Calculated properties

Crystal, Space group, Functional, Remark, Alloy formation enthalpy from the Imm2 parent compounds Al5As4Sb and Al5P4Sb [meV atom⁻¹]
ordered AlAs0.4P0.4Sb0.2, "Imm2, no. 44", HSE06, doubtful: it includes the strain energy of another functional's geometry, 3.106
Al5AsP3Sb, Cm, PBEsol+D3, doubtful: it includes the strain energy of another functional's geometry, 1.947